First-principles data

Q: What does r²SCAN give for YGaAl$_{2}$N$_{4}$ in Pmm2, no. 25 (+2.4% uniaxial deformation along [010])?
A: The lattice constant a is 3.279 Å, the lattice constant b is 6.820 Å, the lattice constant c is 4.413 Å, the density is 4.520 g/cm³, the mean distance to the nearest neighbour is 1.963 Å and the shortest distance from Al to its first shell of neighbours is 1.909 Å.

Q: What does r²SCANh give for ordered BCl$_{1.5}$I$_{1.5}$ in Pm, no. 6 (under an applied pressure of 1.5 GPa)?
A: The calculated band gap is 3.78 eV.

Task: estimate the LDA result for ordered Mg$_{2}$Ge$_{0.5}$Si$_{0.5}$O$_{4}$ in P3m1, no. 156 (constrained to the Mg$_{4}$SnSiO$_{8}$ lattice).
Answer: calculated band gap 3.57 eV

Q: What does HSE12s give for Ta$_{2}$V$_{3}$Cr in R$\bar{3}$m, no. 166?
A: The calculated band gap is 0.00 eV.

Task: estimate the HSEsol result for ordered Al$_{0.5}$In$_{0.5}$Sc in Cmcm, no. 63.
Answer: calculated band gap 0.00 eV

Q: What does HSE06+D3 give for TeCl$_{3}$ in Cm, no. 8 (under an applied pressure of 2 GPa)?
A: The lattice constant a is 6.193 Å, the lattice constant b is 11.25 Å, the lattice constant c is 6.587 Å, the density is 3.578 g/cm³, the mean distance to the nearest neighbour is 2.444 Å and the shortest distance from Cl to its first shell of neighbours is 2.368 Å.

Q: What does GGA-PBEsol give for Cd$_{2}$ZnF$_{6}$ in P$\bar{3}$m1, no. 164?
A: The bulk modulus is 110 GPa.

Q: What does r²SCAN give for Li$_{2}$PbSSe$_{2}$ in Cmc2$_{1}$, no. 36?
A: The mean electron effective mass is 0.75 electron masses.